Simulation summary

Formula & Symmetry & Case & Functional & Remark & Result \\
\hline
beta-TaNO & - & (001) facet, 5.2 Å thick film & DFT (PBE) & - & EA 4.59 eV \\
rutile VO2 & P42/mnm & - & DFT-LDA & - & D(E) averaged from about 0.2 eV below to about 0.2 eV above E_F 0.530 states/eV per atom; spin polarization near the Fermi level 66.63 %; maximum local spin moment 1.050 Bohr magnetons \\
AlGa2N3 & P3m1, #156 & neutral aluminum vacancy defect (Vac(Al)) (site 1 of 2), supercell size: 36 atoms, reference: pure elements & DFT (PBE) & doubtful: the run may have ended in a false, metastable or unconverged electronic or spin state & ΔE_f 9.03 eV \\
Pd2SrGe2 & I4/mmm, #139 & neutral antisite palladium on the germanium sublattice (Pd(Ge)), supercell size: 25 atoms, reference: pure elements & LAK & doubtful: it includes the strain energy of another functional's geometry & ΔE_f 0.21 eV \\